La₃O₄At [P4/mmm, tetragonal] by r2SCAN meta-GGA → shortest La–O bond length 2.31 angstrom, shortest La–At bond length 3.86 angstrom
PtCu2Zn6 [P-3m1] by r2SCAN meta-GGA → NN Zn–Zn separation 2.52 angstrom, shortest Cu–Zn bond length 2.54 angstrom, shortest Pt–Zn bond length 2.58 angstrom
Hf4NS5 [C2/m] by r2SCAN meta-GGA → shortest Hf–N bond length 2.26 angstrom, shortest Hf–S bond length 2.49 angstrom
Ni₅PdBr₁₂ [C2/m, monoclinic] by r²SCAN+U+rVV10 → shortest Ni–Br bond length 2.55 angstrom, shortest Pd–Br bond length 2.63 angstrom
Pr₂Zr₂O₅Se₂ [I4/mmm, tetragonal] by r2SCAN meta-GGA → shortest Zr–O bond length 1.95 angstrom, shortest Pr–O bond length 2.59 angstrom, shortest Pr–Se bond length 3.03 angstrom
LaCu₂Zn₉ [I4₁/amd, tetragonal] by r2SCAN meta-GGA → shortest Cu–Zn bond length 2.50 angstrom, shortest La–Zn bond length 3.26 angstrom
La4AgZn2Al [R-3m] by r2SCAN meta-GGA → shortest La–Zn bond length 3.22 angstrom, shortest La–Ag bond length 3.28 angstrom, shortest La–Al bond length 3.28 angstrom
Y₄Si₇ [Pmm2, orthorhombic] by r2SCAN meta-GGA → NN Si–Si separation 2.28 angstrom, shortest Y–Si bond length 2.93 angstrom
KCuTiTeSeS [P2₁/m, monoclinic] by r2SCAN meta-GGA → shortest Cu–Se bond length 2.44 angstrom, shortest Ti–S bond length 2.48 angstrom, shortest Cu–Te bond length 2.55 angstrom, shortest K–S bond length 3.23 angstrom
LaMn₂B₆ [Immm, orthorhombic] by r2SCAN meta-GGA → NN B–B separation 1.77 angstrom, shortest Mn–B bond length 2.16 angstrom, shortest La–B bond length 2.88 angstrom
MgScSe₂ [P3̄m1, trigonal] by r2SCAN meta-GGA → shortest Sc–Se bond length 2.69 angstrom, shortest Mg–Se bond length 2.73 angstrom
Ba₂ZnPN [P2₁/m, monoclinic] by r²SCAN+rVV10 → shortest Zn–N bond length 1.92 angstrom, shortest Zn–P bond length 2.40 angstrom, shortest Ba–N bond length 2.63 angstrom